Formula & Symmetry & Method & CIELAB lightness & a* coordinate in CIELAB color space & b* value & Chroma in the CIE L*a*b* colour space \\
\hline
ZnTiZrN & #63 & r²SCAN & 79 & 0.00 & 6 & 6 \\
HfPdGa2 & Cmcm & r²SCAN & 77 & 2 & 2 & 3 \\
Ag₂Mg₃Ba & #191 & r²SCAN & 89 & -1 & 3 & 3 \\
Zn₇Ni₄La₃ & #12 & r²SCAN & 82 & 0.00 & 2 & 2 \\